Simulation summary

compound & symmetry & functional & electron effective mass [electron masses] & observed \\
\hline
β-copper iodide & P$\bar{3}$m1 & DFT (r2SCAN) & 0.24 & CuI (F-43m): electron mass 0.33 m_e \\